The reaction AsH2C(CH3)3(g) → AsHC(CH3)3* + H* (dissociative adsorption) at two bonded surface atoms (bare Ge and bare Ge) on otherwise H-saturated Ge(110) (1.36 nm² cell) was studied in r²SCAN+rVV10, where its length of the new As-Ge bond in the product equals 2.47 Å and its length of the new H-Ge bond in the product equals 1.54 Å.